DFT results

[PBE] BrKPTi (No. 160): magnetic moment per atom = 0.2 μB/atom